hexagonal K2Mg3AgSb3 in P-6
functional: DFT-r2SCAN
E_compound − E_competing phases: 50 meV/atom
cohesive energy of the solid: 2.48 eV atom⁻¹

rhombohedral CsTlI2F4 in R-3m
functional: DFT-r2SCAN
atomic volume: 25 Å3/atom

tetragonal KSrBi in P4/nmm
functional: r2SCAN+rVV10
lowest optical phonon frequency at Γ: 33 cm⁻¹
max. Gamma-point phonon frequency (incl. LO/TO splitting): 136 cm⁻¹
mean polar phonon frequency: 36 cm⁻¹

monoclinic Sr2IrTaO6 in P2_1/c
functional: DFT-r2SCAN
remark: without LO-TO splitting
maximum zone-center phonon frequency (no LO-TO splitting): 838 cm⁻¹